First-principles data

| Crystal | Space group | System | expt. | Theory | Remark | Magnetic moment [μB per atom] |
|---|---|---|---|---|---|---|
| rhombohedral RuAgBi<sub>2</sub>O<sub>6</sub> | R3, No. 146 | - | - | PBEsol+SOC | - | 0.0 |
| SmNi2P2 | Fmmm | +2% biaxial strain in the (001) plane | - | PBEsol | - | 0.0 |
| VZn3 | P63/mmc | - | - | SCAN+rVV10 | - | 0.3 |
| tetragonal LaTi<sub>2</sub>Ga<sub>2</sub> | I4/mmm, No. 139 | constrained to the LaSc<sub>2</sub>Ga<sub>2</sub> lattice | - | PBEsol+SOC | - | 0.4 |
| monoclinic NiGa<sub>2</sub>S<sub>4</sub> | C2/m, No. 12 | - | - | HSE06 | - | 0.0 |
| CoPtNi2N | P4/mmm | - | - | PBEsol+SOC | not the ground state | 0.0 |
| Ba2CuNiO4 | C2/m | -3% biaxial strain in the (001) plane | - | optB88-vdW | - | 0.1 |
| tetragonal AuMn<sub>2</sub>Zn | I-4m2, No. 119 | - | - | r2SCAN | not the ground state | 2.0 |
| orthorhombic CdMnTe<sub>2</sub> | Pmm2, No. 25 | - | - | PBEsol+SOC | not the ground state | 1.2 |
| CuMoO<sub>4</sub>-III | - | -1.5% (010) biaxial strain | - | HSE06 | not the ground state | 0.2 |
| Cu3Au-type Ni<sub>3</sub>In | - | uniaxially strained by +2% along [110], zero transverse strain | - | r2SCAN | - | 0.2 |
| α-Co | P6<sub>3</sub>/mmc, No. 194 | +4.5% [1-100]/[0001] shear strain | unstrained Co (P63/mmc): saturation moment per atom = 1.72 μB (extrapolated to 0 K) | LDA (VWN) | - | 1.5 |